DFT results

Formula; Space group; Theory; Formation energy [eV per atom]
ordered Hf₀.₇₅Zr₀.₂₅Ru; #69; PET-OMAD-S (machine-learned potential); -0.74